Calculated properties

Compound & Space group & Functional & Result \\
\hline
orthorhombic O1 Sn1 & #64 & r²SCAN+rVV10 & density of states effective mass of holes 1.4 m_0; effective density of states in the valence band at 300 K 4.1e+19 cm^-3; energy separation ΔE to the next valence band 1.24 eV \\
monoclinic Co1 Mo2 O10 Sb2 & #15 & HSE06 & largest magnitude of the magnetisation integrated over one Co-centred atomic sphere 2.62 Bohr magnetons \\
orthorhombic Al1 La6 Zn2 & #71 & r2SCAN & imaginary part of the interband dielectric function at 0.5 eV 94; imaginary part of the interband dielectric function at 0.75 eV 67; imaginary part of the interband dielectric function at 1 eV 49; imaginary part of the interband dielectric function at 1.25 eV 39; imaginary part of the interband dielectric function at 1.5 eV 32; imaginary part of the interband dielectric function at 2 eV 21 \\
RbNaNpBr6 & P-31c & r²SCAN+rVV10 & electron band mass 29.00 m_0 \\
hexagonal Ag1 Cu1 Zn6 & #187 & r2SCAN & ω$_{p}$ 8.40 eV; square root of the mean-square Fermi velocity 13.3 ×10⁵ m/s; ρ$_{0}$ × λ 9.73 ×10⁻¹⁶ Ω m²; smallest principal plasma frequency 8.38 eV; max. plasma freq. 8.45 eV; ρ$_{0λ}$ along the best axis 9.29 ×10⁻¹⁶ Ω m² \\
tetragonal O5 Sc4 & #87 & r2SCAN & elastic stiffness constant C$_{16}$ -23.7 GPa \\
tetragonal Co2 Pt1 Sc3 & #123 & r2SCAN & shear elastic modulus 65.1 GPa; Young's modulus 165 GPa; Poisson ratio (ν) 0.26; mass density 7.60 g/cm3; modulus of hydrostatic compression 117 GPa; universal anisotropic index 0.01 \\
orthorhombic In2 Pd2 Sn1 & #59 & r2SCAN & elastic stiffness constant C$_{44}$ 38.0 GPa; elastic stiffness constant C$_{55}$ 39.1 GPa; elastic stiffness constant C$_{66}$ 24.3 GPa \\
monoclinic Bi5 Ca5 Zn2 & #12 & r²SCAN+rVV10 & real relative permittivity (n² − k²) at 633 nm 9.9; ε$_{2}$ at 633 nm 19 \\
tetragonal Cu1 La2 Pt3 Sn4 & #115 & r2SCAN & color coordinate L* 76; CIE a* -3; color parameter b* 11; C* value in CIELAB color space 11 \\
Ti5Sn3N & P63/mcm & r2SCAN & formation enthalpy -0.74 eV/atom \\
Rb3Ag2F6 & I4/mmm & r2SCAN & mean Bader charge on rubidium atoms 0.90 e; mean Bader charge on silver atoms 0.97 e; mean Bader charge on fluorine atoms -0.77 e \\